| compound | symmetry | system | method | remark | isotropic ¹¹⁹Sn hyperfine coupling constant A_iso [MHz] | anisotropic part (A∥ − a)/2 of the ¹¹⁹Sn hyperfine interaction [MHz] |
|---|---|---|---|---|---|---|
| rutile tin(IV) oxide | P4_2/mnm | V_O–V_Sn center, charge -1, spin 1/2, about C1 symmetry, nucleus: Sn with 6 O at 1.97 to 2.10 Å, 3.82 Å from the atom with the most spin | r2SCAN on HSE06 geometries | the isotropic part lacks core polarization | 28.5 | -0.49 |